We ran r²SCAN on Be2SnGeP4 (space group I-4) and found that its atomic volume is 18.7 Å3/atom.